Computed values

DFT-PBEsol run on TaNbSi2 [R-3m], at 4 GPa finished: mean atomic volume = 16.2 Å^3/atom
DFT-PBEsol run on BAlAsBi [R3m, no. 160] finished: elastic stiffness constant C33 = 165.5 GPa, elastic stiffness constant C44 = 36.27 GPa
DFT-PBEsol run on IrTiSi₂ [P2₁/m, no. 11], under biaxial strain of +1% in the (001) plane finished: mean atomic volume = 14.1 Å^3/atom
DFT-r2SCAN run on Mo₂W [Fmmm, no. 69] finished: density of states within about 0.2 eV of the Fermi energy = 0.491 states/eV per atom, average electron speed at the Fermi level = 8.007 10⁵ m/s
AM05 run on TiBaO₃ [I4/m, no. 87], under biaxial strain of -2% in the (001) plane finished: calculated band gap = 2.65 eV [observed: unstrained TiBaO3 (tetragonal, P4mm): band gap = 3.3 eV]
DFT-r2SCAN run on PdTe₂, sheet, biaxially strained in plane by -1% finished: ionization energy = 5.31 eV
DFT (LDA) run on CuAu-ordered Ga₂SbAs [P4̄m2, no. 115], under biaxial strain of +1.6% in the (110) plane (remark: without LO-TO splitting) finished: maximum zone-center phonon frequency (no LO-TO splitting) = 245 cm-1
r2SCAN0 run on rutile-type VF₂, under biaxial strain of +1% in the (001) plane finished: largest on-site spin moment = 2.739 Bohr magnetons
PBEsol+U run on NiO8Cl2, sheet finished: net spin moment = 0.18 Bohr magnetons per atom
SevenNet-0 (machine-learned potential) run on Zr4CN3 [R-3m] finished: ΔHf = -1.52 eV atom⁻¹
DFT (LDA) run on Cu₃Ag₂Se₄ [P4̄3m, no. 215], under biaxial strain of +1.6% in the (001) plane, other dimensions fixed (remark: doubtful) finished: density of states within about 0.2 eV of the Fermi energy = 0.761 states/eV per atom
DFT-r2SCAN run on SnPbSr₂O₆ [P4/mmm, no. 123] finished: calculated band gap = 0.00 eV